Calculated properties

HfSiO4 (I41/amd), Ti on Hf's site, charge -2, spin 1, about Cs symmetry, nucleus: Ti with 8 O at 2.12 to 2.71 Å, part of the defect and with the most spin
functional: DD-PBE0 on HSE06 geometries
remark: transition-metal guests' couplings missed their lab check; much of the isotropic part may be the PAW potential's error; the orbital term is left out, and may be large
isotropic part of the ⁴⁷Ti hyperfine tensor: 44.8 MHz

hydroxylated monoclinic HfO2(001), with 7.6 bridging OH per nm², surface Hf atom (bonded to 6 O, and to F of the adsorbate; 1.1 Å below the adsorbate-free surface's top heavy atom) beside reacted ClF3 (split into ClF2 (on Hf and O) and F (on Hf)), coverage 0.95 per nm²
functional: PBEsol ΔSCF on r²SCAN+rVV10 geometries
remark: its lab check passed, but had no case like this; other products may be lower; less sure for a transition metal in a compound
Hf 4f7/2 CLS relative to the substrate component: 0.63 eV

Ta2O5 (amorphous, 4.7 surface OH per nm²), Al atom (in C3H8AlO2; bonded to 2 O, and to 2 O of the surface) of the adsorbed product of the step O-AlMe(OiPr)* + H2O → O-Al(OH)(OiPr)* + CH4 (earlier: AlMe2(OiPr) monomer binds at O-H and loses Me as CH4), coverage 0.79 per nm²
functional: PBEsol ΔSCF on r²SCAN+rVV10 geometries
remark: its lab check passed, but had no case like this; one small patch, and a learned potential made the glass; the surface is metastable, as it has a lower form; its calibration, in a metal, may not carry over; the product may have lower forms
Al 2p3/2 core ionization energy (relative to the vacuum level of the surface with no adsorbate, calibrated using one experimental peak): 78.37 eV

InMe3 adsorbed on a free monolayer of MoSe2, coverage 0.66 per nm², intact
functional: r²SCAN+rVV10
surface distortion energy: 0.00 eV
adsorbate contribution to the deformation energy: 0.04 eV
interaction energy of adsorbate and substrate frozen in their adsorbed geometries: -0.61 eV
non-local dispersion part of the adsorption energy: -0.36 eV

near-interface C adatom dangling bond over second-layer C, 3 × Si back bonds, nitrided SiO2 on polar 4H-SiC, 0.5 Å into the amorphous SiO2 from interface 1, the Si face, (0001), of 4H-SiC against nitrided SiO2, total charge 0, reaction: C-H → bare C + H in a nearby bond
functional: DFT (r2SCAN)
remark: one path at one site in one model; more than one step, with one saddle converged; a lower spin state wasn't relaxed; only H's modes are counted; the same calculation in HSE06 missed its lab check
ZPE correction to the forward barrier (H): -0.143 eV
zero-point vibrational energy (ZPVE) correction to the forward barrier height, deuterium case: -0.101 eV
ZPVE correction to the reverse reaction barrier with H: -0.102 eV
ΔZPE of the reverse barrier with deuterium: -0.072 eV
ZPE(final state) − ZPE(initial state), H isotope: -0.041 eV
zero-point vibrational energy (ZPVE) correction to the energy of reaction, deuterium case: -0.029 eV

PtAl2 (Fm-3m), N trapped at a vacancy of Al, N next to 4 Al, one Pt atom moved from its own site to a site of Al
functional: PBEsol on rescaled r²SCAN geometries
remark: not checked against measurements; the lowest interstitial has a host atom off its site, which may take a high barrier to reach; in the undisturbed crystal it would dissolve less, bind to vacancies much more strongly and perhaps move faster; a site further from the vacancy may bind it more
Eb of interstitial N to the vacancy (no ZPE, Eb > 0 for attraction): 0.23 eV
Eb(N–vacancy) for interstitial N (positive = bound, incl. r²SCAN ZPE): 0.22 eV

decomposition of SiH2I2* to SiHI2* + H* over Co/Si-terminated CoSi(100) in the presence of preadsorbed atomic chlorine (8.5 atoms/nm²), 1.17 nm² cell
functional: r²SCAN+rVV10//rev-vdW-DF2
remark: the same calculation in rev-vdW-DF2 missed its lab check on clean surfaces' barriers; the surface itself rearranges; the layer rearranges into a higher form than its reference, and a lower one may exist; the slab's lower magnetic state isn't used
Ea of the reverse step, with the products adsorbed apart as the reference: 0.50 eV

OH-terminated α-cristobalite SiO2(101) with 4.9 OH nm⁻² as single silanols, reaction O-Pd(acac)* + HCOOH → O-Pd(O2CH)* + Hacac (co-reactant's ligand exchange; following O-H* + Pd(acac)2 → O-Pd(acac)* + Hacac; the grafted Pd is bonded to one O and one OH of the surface), 1.63 nm² cell
functional: HSE06-D3(BJ)//r²SCAN+rVV10
remark: not checked against measurements
adsorption energy E_ads of the reactant (negative = exothermic): -0.88 eV
reaction energy ΔE at the best site sampled, with reactants and products at infinite separation: 0.93 eV
net energy change for adsorption plus surface reaction, starting from separated reactants and excluding product desorption: 0.51 eV

a single Ru adatom on two layers of pseudomorphic Cu on W(110)
functional: r²SCAN+rVV10
remark: this method missed its lab check on metal adatoms; a lower site may have been missed; functionals disagree on its spin; the added element's arrangement is assumed; one such structure, met by chance
Ead from the free atom, after surface incorporation or rearrangement: -6.562 eV

gas-phase reaction Si(CH3)2(N(CH3)2)2 + Si(NH2)(OSiH3)3 → Si(CH3)2(NH2)(N(CH3)2) + Si(OSiH3)3(N(CH3)2), second reactant: a molecular model of an amino group on oxide; surface modeled: silicon oxynitride
functional: transition-state theory with Eckart tunneling on r²SCAN-D4//ωB97X-D3(BJ)
remark: not checked against measurements; part of the path wasn't followed, so the barrier may be higher
decadic logarithm of the reaction rate constant in cm³ per molecule per second at 100 °C in the high-pressure limit: -34.1
decadic logarithm of the reaction rate constant in cm³ per molecule per second at 200 °C in the high-pressure limit: -31.1
decadic logarithm of the reaction rate constant in cm³ per molecule per second at 300 °C in the high-pressure limit: -29.1
decadic logarithm of the reaction rate constant in cm³ per molecule per second at 400 °C in the high-pressure limit: -27.6

beryllium- and zirconium-codoped wurtzite GaN, with 4.17% and 4.17% of cation sites occupied, respectively, stress-free, one quasi-random Ga44Be2Zr2N48 cell
functional: HSE06 on r²SCAN+rVV10 geometries
remark: this method missed its lab check
calculated VBM–CBM gap (counting any defect levels): 3.31 eV

Rh(CO)2(ads) on (Al,Rh)-terminated RhAl(110) with Al(CH3)(ads) already present at 5.9 nm⁻², 1.01 nm² cell
functional: r²SCAN+rVV10//rev-vdW-DF2
remark: the same calculation in rev-vdW-DF2 missed its lab check on clean surfaces
reaction energy to form it from solid rhodium and gaseous CH4, H2O and H2: 2.50 eV
change in adsorption energy relative to the clean surface (positive = weaker binding): -0.09 eV

H_i near the SiO2/Si0.5Ge0.5(001) interface, Si0.5Ge0.5 strained to Si, 0.6 Å into the amorphous SiO2 from interface 1, bonded to 1 Si at charge +1, bonded to 1 Si at charge -1, Fermi level at the VBM of Si0.5Ge0.5, against H2 molecules
functional: HISS
remark: one site in one model; includes a wider rearrangement of the stack; its rebonding leaves an atom further out short of a bond; not checked against measurements
E^f (q = 0): 0.30 eV
E^f (q = -1): 1.31 eV

rutile TiO2, N interstitial
functional: DD-RSH-CAM
remark: this charge state isn't settled
d_min(N–O), q = +5: 1.36 Å

reaction Ir(MeCp)(chd)* → Ir(MeCp)* + chd* on Ir(211) precovered with 1.6 (MeCp) per nm², 1.82 nm² cell, chd: 1,3-cyclohexadiene
functional: rev-vdW-DF2
r(Ir···C) of the scissile bond in the transition structure: 2.95 Å
modulus of the imaginary harmonic frequency of the transition structure on a rigid slab: 64 cm-1
net charge on the adsorbate at the saddle point (Bader partitioning): -0.38 e
zero-point energy contribution to the forward activation barrier: -0.06 eV

a-GaZnO (Ga:Zn = 1:2), O atom (neighbours Ga at 1.83 Å (which has 4 O), Ga at 1.84 Å (4 O), Zn at 2.13 Å (4 O); 3.5 Å from the defect) at an O vacancy (charge +2; the missing O was bonded to 1 Ga and 2 Zn; nearest metals Ga at 1.9 Å, Zn at 2.6 Å, Zn at 3.0 Å, Ga at 3.0 Å and Zn at 3.6 Å)
functional: r²SCAN with half a core hole
remark: such values missed their lab check; a learned potential made the glass
E_onset(with defect) − E_onset(without defect) for the same atom's O K-edge absorption: -0.64 eV
centre-of-gravity shift of the O K-edge absorption spectrum with respect to the same atom in the defect-free cell: -0.04 eV

N,N'-dimethylacetamidinate (Me-amd) adlayer on Co/Si-terminated CoSi2(110), 1.62 nm² cell, Me-amd: N,N'-dimethylacetamidinate
functional: rev-vdW-DF2
remark: not checked against measurements; a forced packing, past saturation
Ē_f per adsorbate (θ = 4.3 nm⁻², zero of energy: CH4(g), NH3(g), H2(g)): 3.92 eV
Ē_f per adsorbate (θ = 4.9 nm⁻², zero of energy: CH4(g), NH3(g), H2(g)): 4.52 eV

amorphous In-Ga-Zn oxide (In:Ga:Zn = 4:1:1), O atom (bonded to 3 In; 2.78 Å from the defect) at an O vacancy holding one H (charge +1; as H on metal; the missing O was bonded to 4 In; nearest metals In at 2.1 Å, In at 2.3 Å, In at 2.5 Å, In at 2.6 Å and Ga at 3.3 Å)
functional: DFT (r2SCAN)
remark: not checked against measurements; a learned potential made the glass; without the cell's charged background, about 0.2 eV higher per unit of positive charge; with the core hole its sign may differ
O 1s binding energy shift without final-state effects, relative to the O average in the defect-free film: -0.26 eV
initial-state O 1s core-level binding energy shift relative to the same atom in the defect-free structure: 0.43 eV

RuTi (Pm-3m, #221), Cl bound to the Ti vacancy, Cl next to 8 Ru and 5 Ti, including the vacancy's formation, Cl taken from HCl with release of H2, removed Ti referred to the pure element
functional: RPBE on rescaled r²SCAN geometries
remark: not checked against measurements
solution energy E_sol excluding zero-point energy: 5.62 eV
dissolution energy with r2SCAN zero-point correction: 5.61 eV

the reaction Ru(cymene)(tmm)* → Ru(cyclo[C(C(CH3)2)CHCHC(CH3)CHCH])(tmm)* + H* on Ru(0001) precovered with 7.5 NH per nm², 1.59 nm² cell, cymene: p-cymene, tmm: trimethylenemethane
functional: RPBE//rev-vdW-DF2
remark: the layer has a lower arrangement that the search missed; the reactant is unbound in this method, so this means little
transition-state energy relative to the adsorbed reactant: 2.85 eV

F-43m AlP containing 7.6×10²⁰ cm⁻³ of S_P defects (3.12% of P sites), periodic array of neutral dopants, at the undoped r2SCAN lattice, no spin-orbit coupling
functional: HSE06 on r²SCAN geometries
remark: this method missed its lab check
Fermi energy EF above the valence-band maximum (VBM): 2.631 eV
m*_opt (electrons): 0.404 m_0
ħω_p: 1.61 eV

hydroxylated (0001) surface of wurtzite ZnO with 5.6 bridging OH groups per nm², O atom (in C4H9O; bonded to C, and to 2 Zn of the surface) of the adsorbed product of the step OH* + tBuOH → OtBu* + H2O, coverage 0.92 per nm²
functional: r²SCAN ΔSCF on r²SCAN+rVV10 geometries
remark: the slab has an unscreened polarization field; the product may have lower forms
relaxation contribution to the O 1s chemical shift with respect to the substrate peak: 0.49 eV

Rh(CH2CHCH2)3 on I-precovered Rh(111) (3.8 I/nm²), 1.57 nm² cell
functional: rev-vdW-DF2
remark: this method missed its lab check on clean surfaces; it may split as it lands; it binds differently on the clean surface
change in adsorption energy relative to the clean surface (positive = weaker binding): 0.71 eV

monolayer WSe2, one impact of a neutral 25 eV H atom, incident along the normal, on a line that passes 0.51 Å from Se at the top and 1.48 Å from W 1.7 Å below the top, slab at 0 K, depths below the host's highest atom, negative above it
functional: r²SCAN molecular dynamics
remark: the pseudopotentials make the closest collision's repulsion too low; one trajectory, not a mean
ΔE_pot(t = 0.1 fs): -0.04 eV
ΔE_pot(t = 1 fs): -0.07 eV
ΔE_pot(t = 1.9 fs): -0.06 eV
ΔE_pot(t = 2.9 fs): 0.62 eV
ΔE_pot(t = 4.1 fs): 15.12 eV
ΔE_pot(t = 5.2 fs): 1.20 eV